[HSEsol+SOC] ZrTe2 (#166), nanosheet, 2L: calculated electronic band gap = 0.00 eV
[HISS] L12 VCo3: D(E) averaged from about 0.4 eV below to about 0.4 eV above EF = 0.331 states/eV per atom
[HSE06] NiAs-type TiSe (P63/mmc), Pt substituting for Ti, 1 in 18: substitution energy E_sub = 2.67 eV
[r²SCAN] TiV2 (I4/mmm), (110) surface, 10.7 Å film: electron work function = 4.68 eV